Computed values

* ThRhCd2 in Cmcm, (113) surface: r2SCAN meta-GGA work function 3.78 eV
* HScSn in P6̄m2, #187: r2SCAN meta-GGA shear modulus 52 GPa, Young's modulus 128 GPa
* AuCaCd in Pnma, #62: r2SCAN meta-GGA net magnetic moment 0.00 μB per atom
* BaS₃ in P4̄2₁m, #113: r²SCAN+rVV10 net magnetic moment 0.00 μB per atom
* (213)-oriented Br₅InSn₂ surface in I4/mcm, #140: r²SCAN+rVV10 surface energy 0.24 J/m²
* As₂CeLi₂ in P3̄m1, #164, temperature: 300: HSE06 hybrid DFT lattice thermal conductivity along c at 300 K by the Boltzmann equation in HSE06 7.20 W/(m K)
* Pd₂Zn in Pnma, #62: r2SCAN meta-GGA ratio of the second-greatest to the greatest of the three principal plasma energies 0.99, share of sunlight that a flat surface absorbs 35 %, transmittance of daylight through a film 10 nm thick 24 %, plasmonic quality −ε1/ε2 at 532 nm 0.52, reflectance at 532 nm 62 %, contrast of the reflectance between polarisations at 532 nm 3 points
* (100)-oriented CdGeTe₄Tl₂ surface in I4̄2m, #121: r2SCAN meta-GGA surface energy 0.18 J/m²
* MgHgSe2 in Pmn21, temperature: 300: HSE06 hybrid DFT lattice thermal conductivity along c at 300 K by the Boltzmann equation in HSE06 1.66 W/(m K)
* Dy₄S₂Zn in Cmcm, #63: r2SCAN meta-GGA volume 23.8 Å³ per atom
* Hg2In2Te in R-3m, (01-12) surface: r²SCAN+rVV10 work function 4.15 eV
* BFe₆Ga₂ in Fm3̄m, #225: r2SCAN meta-GGA density 7.60 g/cm³, energy above competing phases 146 meV/atom, cohesive energy 4.44 eV/atom, states at Fermi level 0.80 per eV per atom
* Na2MgZr(PO4)2(SO4) in Cc: r²SCAN+rVV10 density 3.02 g/cm³, energy above competing phases 46 meV/atom, cohesive energy 5.45 eV/atom
* MgO₆V₂ in C2/c, #15: r²SCAN+U bulk modulus 60 GPa
* chalcopyrite AlCuS₂, temperature: 300, mass of: S, mass: 5.8: Boltzmann equation in r²SCAN, with S's mass set to 5.8 share of the lattice thermal conductivity that is tunnelling between modes at 300 K by the Boltzmann equation in r2SCAN, with one element's mass changed 0.85 %, share of the heat-carrying phonons' scattering that is by four-phonon collisions at 300 K by the Boltzmann equation in r2SCAN, with one element's mass changed 19.3 %, free path beyond which half of the heat is carried at 300 K by the Boltzmann equation in r2SCAN, with one element's mass changed 411.3 nm, lattice thermal conductivity along a at 300 K by the Boltzmann equation in r2SCAN, with one element's mass changed 10.70 W/(m K), lattice thermal conductivity along b at 300 K by the Boltzmann equation in r2SCAN, with one element's mass changed 10.70 W/(m K), lattice thermal conductivity along c at 300 K by the Boltzmann equation in r2SCAN, with one element's mass changed 11.30 W/(m K)
* chalcopyrite CuInSe2 in I-42d, (101) surface: r2SCAN meta-GGA surface energy 0.44 J/m²